DFT results

TiTaCo8Cu2 [R3m]; PBEsol; formation energy: -0.10 eV atom⁻¹
Ga2Al2SbAs3 [P3m1]; PET-MAD-S 1.6 (machine-learned potential); formation energy: -0.44 eV atom⁻¹
baddeleyite (zirconia); PBE (remark: doubtful: it includes the strain energy of another functional's geometry); formation energy: -3.45 eV atom⁻¹ [expt.: formation enthalpy -261.5 kcal/mol (monoclinic, 298 K)]
HfSn2S6 [C2/m], sheet, 1 layer; PET-OMAD-S+D3(BJ) (machine-learned potential); formation energy: -0.81 eV atom⁻¹
Rb2LiInCl6 [Fm-3m]; LDA (remark: doubtful: it includes the strain energy of another functional's geometry); formation energy: -1.83 eV atom⁻¹
wurtzite aluminum arsenide; LDA; formation energy: -0.47 eV atom⁻¹ [expt.: AlAs (F-43m): formation enthalpy -116.32 kJ/mol, or -0.60279 eV/atom (298.15 K)]
RuFe2Ni [P4/mmm]; PBE; formation energy: 0.14 eV atom⁻¹
Zr3CN2 [Immm]; PBE (remark: doubtful: it includes the strain energy of another functional's geometry); formation energy: -1.52 eV atom⁻¹
ordered Ga0.5Al0.5N [P3m1]; PET-OMat-S (machine-learned potential); formation energy: -0.99 eV atom⁻¹
RbAlF4 [P4/mbm]; LDA (remark: doubtful: it includes the strain energy of another functional's geometry); formation energy: -3.66 eV atom⁻¹
Nd3InN [Pm-3m]; PBEsol; formation energy: -0.89 eV atom⁻¹
Na3LiC2O6 [Cm]; PBEsol; formation energy: -1.79 eV atom⁻¹
GaAl2 [C2/m]; SevenNet-l3i5 (machine-learned potential); formation energy: 0.02 eV atom⁻¹
Mn2CdSi [P4/mmm]; PBEsol; formation energy: -0.03 eV atom⁻¹
Mg2Zn3S3Se2 [R3m]; optB88-vdW (remark: doubtful: it includes the strain energy of another functional's geometry); formation energy: -1.09 eV atom⁻¹
BaAg2SnSe4 [I222]; r2SCAN (remark: doubtful: it includes the strain energy of another functional's geometry); formation energy: -0.87 eV atom⁻¹
Nb5VSn2 [P-4m2]; PET-MAD-S 1.6 (machine-learned potential); formation energy: -0.18 eV atom⁻¹
monoclinic indium monoselenide, two-dimensional crystal, 1 layer; PBE+D3(BJ); formation energy: -0.32 eV atom⁻¹
LiSi2N3 [Cmc2_1]; PET-OMAD-S (machine-learned potential); formation energy: -1.28 eV atom⁻¹
TiMoTe4 [Pmn2_1], two-dimensional crystal, 1 layer; PET-MAD-S 1.6 (machine-learned potential) (remark: doubtful: it includes the strain energy of another functional's geometry); formation energy: -0.41 eV atom⁻¹
Hf2ZrAl [Pmm2]; PBEsol; formation energy: -0.16 eV atom⁻¹
titanium disulfide (TiS2) [I-42d]; PBEsol; formation energy: -1.05 eV atom⁻¹ [expt.: TiS2 (hexagonal, P-3m1): formation enthalpy -407.1 kJ/mol, or -1.406 eV/atom (298 K)]
NbWGe2Si2 [Cm]; rev-vdW-DF2 (remark: doubtful: it includes the strain energy of another functional's geometry); formation energy: -0.17 eV atom⁻¹
TiNbGeSi3 [C2]; PBE (remark: doubtful: it includes the strain energy of another functional's geometry); formation energy: -0.46 eV atom⁻¹